NH2* on Al/Ni-terminated NiAl(110) (in-plane cell area 0.94 nm²) was studied in rev-vdW-DF2 (remark: not checked against measurements; the surface itself rearranges), where its adlayer formation energy per adsorbate at 10.7/nm², with gaseous NH3 and H2 as reference states equals -0.31 eV and its adlayer formation energy per adsorbate at 12.8/nm², with gaseous NH3 and H2 as reference states equals -0.19 eV.
CN overlayer on Ir(211) (in-plane cell area 1.09 nm²) was studied in rev-vdW-DF2 (remark: the surface itself rearranges), where its mean formation energy per adsorbate at 14.6 per nm², referenced to CH4(g), NH3(g) and H2(g) equals 3.04 eV.
Within optB88-vdW//rev-vdW-DF2, an adlayer of atomic Br on Mo(111) (1.2 nm² cell) (remark: the surface itself rearranges) is found to have an E_f per adsorbate at 12.5 nm⁻² (average, referenced to Br2(g)) of -1.72 eV.
Within optB88-vdW//rev-vdW-DF2, an adlayer of Cp on Si-terminated NiSi2(111) (in-plane cell area 1.54 nm²) (remark: not checked against measurements) is found to have an adlayer formation energy per adsorbate at 0.7/nm², with gaseous CH4 and H2 as reference states of 5.11 eV, an adlayer formation energy per adsorbate at 1.3/nm², with gaseous CH4 and H2 as reference states of 5.26 eV, an adlayer formation energy per adsorbate at 2.0/nm², with gaseous CH4 and H2 as reference states of 5.29 eV, an adlayer formation energy per adsorbate at 2.6/nm², with gaseous CH4 and H2 as reference states of 5.31 eV, an adlayer formation energy per adsorbate at 3.9/nm², with gaseous CH4 and H2 as reference states of 5.32 eV and an adlayer formation energy per adsorbate at 5.2/nm², with gaseous CH4 and H2 as reference states of 5.76 eV.